Simulation summary

* Pca2_1 Hf₀.₅Zr₀.₅O₂(111) ferroelectric capacitor with Pt(111) electrodes under short-circuit boundary conditions, 6 cation planes thick, ordered alloy, fcc Pt strained to fit the film, abrupt single-domain model, polarization counted from cubic fluorite, with 1/2 O added and 1/2 H added for each outermost cation at its top interface, polarized away from the top interface: LDA on r2SCAN+rVV10 geometries (remark: not checked against measurements; an electrode reconstructed; an electrode reconstructed in the reference capacitor) shift of the top interface's electron barrier from the stoichiometric interface's 0.48 eV
* a single B adatom on monolayer 1T-HfS2: transition-state theory on rev-vdW-DF2 (remark: the same calculation in r2SCAN+rVV10 missed its lab check on barriers; the prefactor is assumed, and may be tenfold off) rate per path of hopping in the easiest direction (25 °C) 380 s⁻¹, rate per path of hopping in the easiest direction (100 °C) 54000 s⁻¹, rate per path of hopping in the easiest direction (250 °C) 1.7e+07 s⁻¹, rate per path of hopping in the easiest direction (400 °C) 4.2e+08 s⁻¹
* gas-phase protolysis Rh(EtCp)(chd) + HI → Rh(chd)I + EtCpH, EtCpH: 1-ethylcyclopentadiene, chd: 1,3-cyclohexadiene: transition-state theory with Eckart tunneling on r2SCAN-D4//ωB97X-D3(BJ) (remark: the same calculation in ωB97M-V missed its lab check on rates) log10 of the rate constant in cm³ molecule⁻¹ s⁻¹ (100 °C, high-pressure limit) -18.1, log10 of the rate constant in cm³ molecule⁻¹ s⁻¹ (200 °C, high-pressure limit) -17.2, log10 of the rate constant in cm³ molecule⁻¹ s⁻¹ (300 °C, high-pressure limit) -16.6, log10 of the rate constant in cm³ molecule⁻¹ s⁻¹ (400 °C, high-pressure limit) -16.2
* bixbyite In2O3 [Ia-3], Ru on In's site, charge +1, spin 1, on the In site with 6 O at a mean 2.18 Å, about Ci symmetry, nucleus: In with 6 O at 2.12 to 2.22 Å, 3.83 Å from the atom with the most spin, mean of 2 alike: r2SCAN on HSE06 geometries quadrupole coupling eQVzz/h of ¹¹⁵In -115 MHz, net spin on the atom (in its Voronoi cell) 0.001 electrons
* ordered Ga₀.₅Al₀.₅Sb [P-4m2, #115], Re-for-Al substitution (Re_Al), an ordered alloy: HSE06 (remark: spin-orbit coupling matters here, and is left out; less sure for a partly filled d or f shell) transition level above valence band (+1/0) 0.12 eV, transition level below conduction band (+1/0) 0.97 eV
* the aqueous equilibrium [Ge(H2O)4]²⁺ + C2H3O2⁻ ⇌ [Ge(C2H4O2)(OH)(H2O)]⁺ + 2 H2O, ligand, in any protonation state: acetate: DLPNO-CCSD(T)/CBS//B3LYP-D4 plus ωB97M-V/SMD solvation with no outer waters (remark: the same calculation in ωB97M-V/SMD missed its lab check; the method's mean absolute error on like measurements is 9.5 log units) log10 of the binding constant at 25 °C 18.7
* 4H-SiC, Mg–Si complex (Mg_Si–Si_C), on the quasi-cubic site of C and the quasi-cubic site of Si, net spin 0 μB at charge 0 and 1 μB at charge -1: HSE06 (remark: such values missed their lab check) relaxation energy (charge 0, from the geometry of charge -1) 0.34 eV, Huang Rhys factor (charge 0, from the geometry of charge -1) 7.1, effective phonon energy (charge 0, along the 0/-1 configuration coordinate) 40 meV, relaxation energy (charge -1, from the geometry of charge 0) 0.38 eV, Huang Rhys factor (charge -1, from the geometry of charge 0) 7.6, effective phonon energy (charge -1, along the 0/-1 configuration coordinate) 42 meV
* N on O's site near the interface of amorphous Al2O3 on amorphous InGa3Zn2O8, 6.3 Å into the amorphous InGa3Zn2O8 from interface 1, at a site bonded to 1 Ga + 2 In + 1 Zn: HISS (remark: one site in one model; includes a wider rearrangement of the stack; a lower state of another sort isn't counted; not converged with the cell's size; an unsure charge correction; the same calculation in HSE06 missed its lab check) effective correlation energy U (charge +4) -0.06 eV